orthorhombic Mg6CdZnO8 (No. 65), point defect Cu_Mg (site 2 of 2), 1 out of 12 by LDA → total magnetic moment per cell 1 μB, highest spin magnetic moment among all atomic sites 0.579 μB